Calculated properties

Within DFT-LDA, Ti2C (Fd-3m) (remark: doubtful: it includes the strain energy of another functional's geometry) is found to have a formation energy from the elements of -0.70 eV/atom.
Within GGA-PBEsol, HfZrO4 (I4_1/a) is found to have a formation energy from the elements of -3.59 eV/atom.
Within BEEF-vdW, TiSn2 (I4/mmm) (remark: doubtful: it includes the strain energy of another functional's geometry) is found to have a formation energy from the elements of -0.06 eV/atom.
Sr2PtAl (R3m) was studied in WC, where its formation energy from the elements equals -0.66 eV/atom.
Zn6Ag2B (Fm-3m) was studied in GGA-PBEsol, where its formation energy from the elements equals 0.19 eV/atom.
NbPt2 (I4/mmm) was studied in r2SCAN+SOC, where its formation energy from the elements equals -0.72 eV/atom.
Within r2SCAN+D3(BJ), Sn2NbTe2 (I4/mmm) is found to have a formation energy from the elements of -0.02 eV/atom.
Within GGA-PBEsol, Tl3TaSe4 (I-43m) is found to have a formation energy from the elements of -0.51 eV/atom.